DFT-r2SCAN run on SnRhTi [No. 189] finished: shortest Rh–Sn bond length = 2.67 Å, shortest Ti–Rh bond length = 2.82 Å